formula & space group & functional & formation energy [eV per atom] \\
\hline
Ti2TaWCo8 intermetallic & R3m, No. 160 & SevenNet-0 (machine-learned potential) & -0.3 \\